{"compound": "BaMg₂Sb₂", "space_group": "P3̄m1", "method": "DFT-PBEsol", "total-energy difference E − E_I4/mmm [meV atom⁻¹]": -28.98}